{"formula": "surface reaction CH₂CHCHCH₂_ads → CH₂CHCHCH_ads + H_ads on single-crystal Rh(100)", "xc": "rev-vdW-DF2", "remark": "not checked against measurements", "reaction energy with each species adsorbed separately [eV]": 0.01}
{"formula": "CH₃NH(ads) → CH₃(ads) + NH(ads) on NiAl(100) with Al termination", "xc": "RPBE//rev-vdW-DF2", "remark": "not checked against measurements", "reaction energy with each species adsorbed separately [eV]": -0.36}
{"formula": "CH₃CH₂OH* → CH₃CH₂O* + H* on Ir(111) precovered with 1.9 hfac nm⁻²", "case": "1.61 nm² cell, hfac: hexafluoroacetylacetonate", "xc": "r2SCAN+rVV10//rev-vdW-DF2", "remark": "not checked against measurements", "reaction energy with each species adsorbed separately [eV]": 0.57}
{"formula": "reaction Ni(acac)* + H* → Ni* + Hacac* on Al-terminated Ni2Al3(10-11)", "case": "Hacac: acetylacetone (enol), acac: acetylacetonate", "xc": "RPBE//rev-vdW-DF2", "remark": "this method puts whole depositions too far uphill", "reaction energy with each species adsorbed separately [eV]": 0.72}